First-principles data

4H-SiC, (P_{Si}–Ge_{Si}) defect complex, 4H, q = +1, Cs symmetry / HSE06 at r2SCAN's lattice / mean distance from P to 4 C neighbours (for the defect's P) 1.816 Å